Simulation summary

Within r2SCAN meta-GGA, a film of NbAu2 on GaAs (001) is found to have a specific interfacial energy of 1.13 J/m².
a L12-ordered CuAu3 (111)/SiO2 (101) [P4_12_12] stack was studied in r²SCAN+rVV10 with HSE06 band edges (remark: this method failed a lab check: a barrier's change between two metals on one substrate), where its barrier height ΦBn equals 3.67 eV and its barrier height ΦBp equals 3.89 eV.
Within r²SCAN+rVV10 with HSE06 band edges, a tetragonal NbPd3 (001)/cubic TiPtGe (100) stack (remark: this method failed a lab check: a barrier's change between two metals on one substrate) is found to have a barrier height ΦBn of 1.10 eV and a barrier height ΦBp of 0.40 eV.
Within r²SCAN+rVV10 with HSE06 band edges, Ccce AuSn4(110) on F-43m ZnSe(110) (remark: this method failed a lab check: a barrier's change between two metals on one substrate) is found to have a barrier height ΦBn of 0.94 eV and a barrier height ΦBp of 1.40 eV.